Simulation summary

compound, case, functional, surface energy γ [J/m2]
rock-salt ThN (001) surface, 7.7 Å film, PET-OMat-S (machine-learned potential), 0.98